First-principles data

HISS predicts that a Sc-for-Y substitution (Sc_Y) in Pd9Y2Te [P4/mmm, #123] (1 out of 4) has a density of states N(E) averaged over approximately EF ± 0.4 eV of 0.269 states/eV per atom.
r2SCAN predicts that neutral interstitial Ni (Ni_i) in NiNaO6I [P312, #149] (27 atoms per supercell) has a total spin moment per cell of 4 μ_B and a largest single-site spin moment (m_max) of 0.918 μ_B.
PBEsol predicts that Al2GaInN4 [C2/m, #12] has a volume per atom of 9.7 Å3/atom.
r²SCAN+rVV10 predicts that a P-for-Te substitution (P_Te) (site 2 of 2) in Pt5Se6Te4 [P-3m1, #164] (1 out of 12) has a density of states N(E) averaged over approximately EF ± 0.4 eV of 0.310 states/eV per atom.
r2SCAN gives neutral interstitial Mg (Mg_i) in Zn2MgS3 [P63mc, #186] (36 atoms per supercell) a computed maximum gap around the Fermi energy of 1.218 eV and a computed energy gap between occupied and unoccupied states of 1.170 eV.
PBEsol gives a SnCuAg2(100) slab [Pmmn, #59] (9.2-Å-thick slab) a surface energy γ of 0.82 J m-2.
As measured, UGeTe (I4/mmm) has an ordered moment of 1.5 μB (UGeTe type, for U). r2SCAN predicts that UGeTe [I4/mmm, #139] has a density of states N(E) averaged over approximately EF ± 0.2 eV of 1.111 states/eV per atom, a spin polarization near EF of 79.29 % and a largest single-site spin moment (m_max) of 2.120 μ_B.
r2SCAN predicts that a neutral Cd vacancy in BeCdSe2 [P-4m2] (32-atom cell) has a total spin moment per cell of 2 μ_B and a largest single-site spin moment (m_max) of 0.246 μ_B.
LDA predicts that a film with its surfaces parallel to the (10-10) planes of Sn4AuCo (film thickness ~8 Å, {211}-oriented with respect to the parent cubic axes, In in place of the outermost Sn) (remark: doubtful: a label or description may not fit the structure that was computed) has a vacuum work function of 4.35 eV.
rMS-RPBEl gives Ag substituting for W in 2H-WS2 [P63/mmc] (1 in 8) (remark: doubtful: the moment doesn't fit the electron count, so bands are partly filled on this k-mesh) a computed energy gap between occupied and unoccupied states of 0.000 eV.
r2SCAN gives a neutral In vacancy (V_In) in In2LaMg6 [P4/mmm, #123] (36 atoms per supercell) a mean outward displacement of first-shell atoms from the defect site of -0.235 Å and a largest host-atom relaxation distance of 0.606 Å.
HSE06 gives Al2InAsSb2 [Imm2, #44] a computed minimum direct band gap of 1.470 eV.
MACE-MPA-0 (machine-learned potential) gives Mg4La4Bi3SbO2 [Amm2] a bulk modulus K of 55 GPa.
PET-OMat-S (machine-learned potential) predicts that the (110) surface of Rh5CoAl4 [P4/mmm] (4.2 Å film) has a surface energy γ of 1.87 J m-2.
PET-MAD-S 1.6 (machine-learned potential) predicts that a Si-for-Ga substitution (Si_Ga) in GaPd2LaMg [I-4m2, #119] (1 out of 5) has a ΔE_sub of -0.02 eV.
HSE03+SOC predicts that SrBaSiO4 [P21/m, #11] has a computed maximum gap around the Fermi energy of 5.962 eV and a computed energy gap between occupied and unoccupied states of 5.962 eV.
LDA gives a P-for-N substitution (P_N) in InSc3N2 [P63/mmc, #194] (25% P doping) a density of states N(E) averaged over approximately EF ± 0.4 eV of 0.387 states/eV per atom.
r²SCAN+D3(BJ) gives an atomically thin sheet of ReWS3Se [Cm, #8] (number of layers: 1) a density of states N(E) averaged over approximately EF ± 0.2 eV of 0.504 states/eV per atom.
r2SCAN gives a (11-20) film of SrHgO2 (about 12 Å thick, with Cd for the outermost Hg) a valence band maximum below the vacuum level of 4.62 eV.
MACE-MPA-0 (machine-learned potential) predicts that Ti2HfTe4Se2 [C2/c, #15] (remark: doubtful: it includes the strain energy of another functional's geometry) has an E_form of -0.91 eV atom⁻¹.
PBEsol gives the (001) surface of Ba2Sr3Ca4 [C2/m] (8.6 Å film) a surface energy γ of 0.44 J m-2.
LDA gives a Ga2CrSb2(010) slab [Ibam, #72] (11.7-Å-thick slab) (remark: doubtful: it includes the strain energy of another functional's geometry) a surface energy γ of 0.59 J m-2.
N12 predicts that a Se-for-Fe substitution (Se_Fe) in alpha-bismuth iron oxide (1 out of 8) (remark: doubtful: it includes the strain energy of another functional's geometry) has a ΔE_sub of 2.54 eV.
HISS predicts that a Sn2In3RhSr3(10-10) slab [P-62m, #189] (6.7-Å-thick slab) has a vacuum work function of 3.56 eV.
r2SCAN gives the (11-20) surface of TaNbCN [P3m1] (8.9 Å film) a vacuum work function of 4.31 eV.
Experiment gives bulk SnPbS2 (Pnma) an optical gap of 1.05 eV. evGW0@PBEsol gives an atomically thin sheet of SnPbS2 [P21/c, #14] (number of layers: 1) a computed electronic band gap of 2.70 eV.
vdW-DF2 predicts that a Mo-for-Cr substitution (Mo_Cr) in tetragonal dichromium boride (1 out of 16) has a density of states N(E) averaged over approximately EF ± 0.4 eV of 0.898 states/eV per atom.
PET-OMat-S+D3(BJ) (machine-learned potential) gives an I-for-Br substitution (I_Br) in RhTe6Br3 [R-3c, #167] (1 out of 12) a ΔE_sub of 0.31 eV.
HSE06 predicts that a neutral N vacancy (V_N) (next to 4 Al) in Al2GaN3 [P31m, #157] (36 atoms per supercell) (remark: doubtful) has a total spin moment per cell of 0.250 μ_B and a largest single-site spin moment (m_max) of 0.013 μ_B.
PBEsol gives a neutral Zr-on-Ba antisite in Ba2YZrO6 [C2/m] (30-atom cell, from the pure elements) a formation energy E_f of -4.42 eV.
LDA predicts that an Ag4Au5Pt(110) slab [P4/mmm, #123] (8.1-Å-thick slab) (remark: doubtful: it includes the strain energy of another functional's geometry) has a surface energy γ of 1.70 J m-2.
MVS gives the (110) surface of CrPd4 [I4/m] (8.6 Å film) (remark: not the ground state) a vacuum work function of 4.66 eV.